- Sc5In2Al (space group Fmmm): PBEsol (remark: doubtful: it relaxed to a cell whose proportions differ from the given one's by over 8%) density of states within about 0.4 eV of the Fermi level 1.186 states/eV per atom
- AgLaMgSi2 (space group I-4m2, no. 119), neutral Ag_La defect, 25-atom host supercell: r2SCAN density of states within about 0.4 eV of the Fermi level 0.289 states/eV per atom
- BaBiCaCuO5 (space group P4mm, no. 99): PBEsol density of states within about 0.4 eV of the Fermi level 0.240 states/eV per atom, largest spin moment on one atom 0.000 μB
- Pt2Se3Te (space group P2/m, no. 10): r2SCAN density of states within about 0.4 eV of the Fermi level 0.279 states/eV per atom
- Zr2GaSb3 (space group P-4m2), W substituting for Zr, 1 in 8: PBEsol density of states within about 0.4 eV of the Fermi level 0.352 states/eV per atom
- CoMg15 (space group P-6m2, no. 187), Li_Mg defect (site 5 of 5), substituted fraction x = 1/45: r2SCAN density of states within about 0.4 eV of the Fermi level 0.346 states/eV per atom, spin polarisation near the Fermi level -7.86 %, largest spin moment on one atom 1.982 μB
- IrNb (space group Pmma, no. 51), Ga_Ir defect (site 1 of 2), substituted fraction x = 1/12: LDA (remark: doubtful: the average over energy may be far from the value at the Fermi level itself, and can even change the other way) density of states within about 0.4 eV of the Fermi level 0.813 states/eV per atom
- BPt4Sr (space group P6/mmm, no. 191), neutral V_Pt defect (13-fold site), 36-atom host supercell: BLYP density of states within about 0.4 eV of the Fermi level 0.459 states/eV per atom
- MoSi4TiW2 (space group Pmm2, no. 25), Nb_W defect (site 3 of 4), substituted fraction x = 1/8: MGGAC density of states within about 0.4 eV of the Fermi level 0.436 states/eV per atom
- ZrFeCo2 (space group C2/m), neutral Co-on-Fe antisite (site 1 of 2), 36-atom cell: r²SCAN+rVV10 density of states within about 0.4 eV of the Fermi level 0.894 states/eV per atom, spin polarisation near the Fermi level -39.87 %, net spin moment of the cell 40.17 μB, largest spin moment on one atom 2.799 μB
- Zr2IrNi3Si4 (space group P-4m2): SCAN+rVV10 density of states within about 0.4 eV of the Fermi level 0.380 states/eV per atom
- Bi2In2Te5 (space group P-3m1, no. 164), Sn_In defect, substituted fraction x = 1/8: r²SCAN+rVV10 (remark: doubtful) density of states within about 0.4 eV of the Fermi level 0.325 states/eV per atom